DFT results

Calculations on the aqueous cleavage of the Ga-P bond of Ga(OH)2(H2O)-PH2 (a cluster model of GaP) by HF (1 further explicit water, etchant at 1 mol/L, a path on which the metal first binds the new group) with ωB97M-V/SMD//B3LYP-D4 (remark: this method missed its lab check; includes the metal's uptake of water; the metal may hold too few waters) yield an electronic energy, with respect to the isolated reactants, of the second intermediate with the bond unbroken and a new group other than H2O bound to the metal centre of -57.3 kJ mol⁻¹.

With ωB97M-V/SMD//B3LYP-D4, we obtain for the aqueous cleavage of the Ga-As bond of Ga(OH)2(H2O)-AsH2 (a cluster model of GaAs) by HBr (3 further explicit waters, etchant at 1 mol/L, its parts already together, a path on which the metal first binds the new group) (remark: this method missed its lab check; includes the metal's uptake of water; the metal may hold too few waters) an electronic energy, with respect to the isolated reactants, of the second intermediate with the bond unbroken and a new group other than H2O bound to the metal centre of -72.4 kJ mol⁻¹.